Compound	Space group	Case	Method	ε_s (AMSET input)	Effective POP energy [meV]
Bi3GaS6	Cmc21	-	phonons at Γ and the response to a field (r2SCAN)	76.3	23
Hf2ZrN4	Cmcm	-	phonons at Γ and the response to a field (r2SCAN)	59.2	64
TlIn5S7	P21/m	temperature: 900, bands: hse06, carriers: holes, doping: 19	phonons at Γ and the response to a field (r2SCAN+rVV10)	25.0	25
CuBS2	I-42d	-	phonons at Γ and the response to a field (r2SCAN)	9.1	65
2H-ZnS	-	-	phonons at Γ and the response to a field (r2SCAN+rVV10)	8.3	43
ordered Mg0.2Zn0.8S	I-4	temperature: 600, bands: hse06, carriers: electrons, doping: 19	phonons at Γ and the response to a field (r2SCAN+rVV10)	7.9	44
CuGaTeS	Cc	-	phonons at Γ and the response to a field (r2SCAN+rVV10)	12.1	32
AgInTeSe	Cc	temperature: 300, bands: hse06, carriers: holes, doping: 19	phonons at Γ and the response to a field (r2SCAN+rVV10)	11.9	21
Ca3SnSe4	P4/mmm	-	phonons at Γ and the response to a field (r2SCAN+rVV10)	101.9	20
SrBi2Te4	R-3m	-	phonons at Γ and the response to a field (r2SCAN)	35.5	15
corundum-type In2S3	-	temperature: 300, bands: hse06, carriers: holes, doping: 19	phonons at Γ and the response to a field (r2SCAN)	18.8	35
AuGaTeS	Cc	-	phonons at Γ and the response to a field (r2SCAN+rVV10)	10.8	27
Cu2InGaS4	I-42m	-	phonons at Γ and the response to a field (r2SCAN)	10.7	34
Tl2CdSnTe4	I-42m	-	phonons at Γ and the response to a field (r2SCAN+rVV10)	28.3	9
Sr3Ga4O9	P-1	-	phonons at Γ and the response to a field (r2SCAN)	9.3	46
SbAsTe3	C2/m	temperature: 900, bands: hse06, carriers: holes, doping: 19	phonons at Γ and the response to a field (r2SCAN+rVV10)	99.6	15
RbNaTe	P4/nmm	-	phonons at Γ and the response to a field (r2SCAN+rVV10)	7.3	16
α-GeSe	-	-	phonons at Γ and the response to a field (r2SCAN+rVV10)	19.1	26
ScInSe3	Cmc21	-	phonons at Γ and the response to a field (r2SCAN+rVV10)	13.1	30
ordered MgTe0.25Se0.75	R3m	-	phonons at Γ and the response to a field (r2SCAN+rVV10)	6.9	40
ordered Ga0.25Al0.75As	P-43m	-	phonons at Γ and the response to a field (r2SCAN)	11.0	44
Th3PN3	R-3	-	phonons at Γ and the response to a field (r2SCAN)	22.8	55
ZnIn2SnP4	I-4	temperature: 600, carriers: electrons, doping: 19	phonons at Γ and the response to a field (r2SCAN+rVV10)	12.6	41
Bi2ScSe4Cl	C2/m	-	phonons at Γ and the response to a field (r2SCAN+rVV10)	40.8	20